Computed values

WZ Al₀.₈₆B₀.₁₄N(0001) between N-terminated WN(0001) plates with no voltage across them, 8 cation planes thick, ordered alloy with zigzag chains of the rarer cation, NiAs-type WN strained to fit the film, abrupt single-domain model, at the interface that the polarization points away from
functional: r2SCAN+rVV10
remark: not checked against measurements; the electrode is strained by up to 5.5%; an electrode reconstructed
area density of N···N contacts spanning the film–electrode interface: 9.0 per nm²
shortest contact length between film N and electrode N atoms: 1.43 Å
d_avg for N_film–N_electrode contacts: 1.45 Å
number of contacts per unit area between film Al and electrode N atoms: 5.4 per nm²
min. contact length (film Al to electrode N): 1.95 Å
interatomic distance averaged over Al(film)···N(electrode) contacts: 1.98 Å